crystal & symmetry & case & theory & calculated Eg (direct) [eV] \\
\hline
α-Bi2SeO5 & Aem2 & (100)-plane biaxial strain: +1.6%, cell clamped out of plane & rVV10 & 2.760 \\